First-principles data

[r2SCAN] BeCaLi2N2 in No. 4: density = 2.31 g/cm³, cohesive energy = 3.88 eV/atom
[r2SCAN+rVV10] HIrO2 in No. 31: density = 11.18 g/cm³, energy above competing phases = 106 meV/atom, cohesive energy = 4.76 eV/atom